* a (11-24) grain boundary in Ru with its tight atom taken out: r2SCAN (on a learned potential's structure) area-specific resistance (ASR) 0.7435 fΩ m²